Computed values

Compound; Space group; Theory; Magnetization M [μB per atom]
tetragonal CaFeIrGe2; I-4m2; DFT-PBEsol; 0.16